First-principles data

DFT-r2SCAN run on Mn3Pd7 (C2/m) finished: total magnetic moment per atom = 0.00 μB per atom